Computed values

B3LYP-D4/C-PCM run on TS1 (Cd(OH)(H2O)2-TeH + HBr, Cd–Te cleavage, CdTe cluster model, aq.), 3 further explicit waters, etchant at 1 mol/L, its parts already together, a path on which the metal first binds the new group; at this point: Cd-Br forms finished: Cd–Te(leaving group) distance = 2.716 Å, unsigned wavenumber of the imaginary mode = 34 cm^-1, forming Cd–Br bond distance = 3.718 Å, angle between the forming bond and the leaving-group bond = 95 degrees